DFT results

Within DFT-r2SCAN, Mn2Pd6B (Fm-3m) is found to have a m(Mn) of 4.36 μB and a m(Pd) of 0.11 μB.